ZnPt3Hf2 [P4mm, tetragonal]
functional: r²SCAN
reflectance at a wavelength of 450 nm: 45 %
reflectance at a wavelength of 550 nm: 45 %
reflectance at a wavelength of 633 nm: 42 %
reflectance at a wavelength of 650 nm: 42 %

PaFeSr2O6 [Fm-3m, cubic]
functional: r2SCAN+U
volume per atom: 14.3 Å3/atom

AgNaGeF6 [P-31c, trigonal]
functional: HSE06
calculated lowest direct bandgap: 4.59 eV
calculated band-gap energy (incl. SOC): 4.50 eV

IrCsS2 [R-3m, rhombohedral]
functional: HSE06
calculated lowest direct bandgap: 2.47 eV
calculated band-gap energy (incl. SOC): 2.27 eV
calculated lowest direct bandgap including spin-orbit interaction: 2.46 eV